DFT results

lacunar spinel V4GeSe8 (001), 10.0 Å thick layer | DFT (r2SCAN) (remark: doubtful: it includes the strain energy of another functional's geometry) | surface energy 0.24 J/m^2